{"formula": "orthorhombic Au₅Pd₄", "sg": "Immm", "xc": "DFT (PBEsol)", "softest optical mode frequency at q = 0 (negative if unstable) [cm^-1]": 60.05}
{"formula": "PdAu3Cu2In3", "sg": "P-62m", "xc": "DFT (PBEsol)", "softest optical mode frequency at q = 0 (negative if unstable) [cm^-1]": 39.40}
{"formula": "trigonal Sn₂Sc₆O", "sg": "P3̄m1", "xc": "DFT (PBEsol)", "softest optical mode frequency at q = 0 (negative if unstable) [cm^-1]": 107.6}
{"formula": "monoclinic Sc₆GeS₅", "sg": "C2/m", "xc": "DFT (PBEsol)", "softest optical mode frequency at q = 0 (negative if unstable) [cm^-1]": 128.5}
{"formula": "Fe5Sn", "sg": "C2/m", "xc": "DFT (PBEsol)", "softest optical mode frequency at q = 0 (negative if unstable) [cm^-1]": 129.8}
{"formula": "trigonal PtSbSe", "sg": "P3m1", "xc": "DFT (PBEsol)", "softest optical mode frequency at q = 0 (negative if unstable) [cm^-1]": 102.6}
{"formula": "monoclinic AlCu₃Pt₄", "sg": "C2/m", "xc": "PET-OMat-S (machine-learned potential)", "softest optical mode frequency at q = 0 (negative if unstable) [cm^-1]": 75.79}
{"formula": "tetragonal IrNb₂Si₂", "sg": "P4/mbm", "xc": "DFT (PBEsol)", "softest optical mode frequency at q = 0 (negative if unstable) [cm^-1]": 98.67}
{"formula": "Ni2AuAgSn4", "sg": "C2/m", "xc": "DFT (PBEsol)", "softest optical mode frequency at q = 0 (negative if unstable) [cm^-1]": 57.84}
{"formula": "Mo3N2", "sg": "R-3m", "xc": "SevenNet-0 (machine-learned potential)", "softest optical mode frequency at q = 0 (negative if unstable) [cm^-1]": 67.71}
{"formula": "rhombohedral AgPd₂Sc₄", "sg": "R3̄m", "xc": "DFT (PBEsol)", "softest optical mode frequency at q = 0 (negative if unstable) [cm^-1]": 78.85}
{"formula": "MgHf4N5", "sg": "I4/m", "xc": "PET-OMat-S (machine-learned potential)", "softest optical mode frequency at q = 0 (negative if unstable) [cm^-1]": 126.7}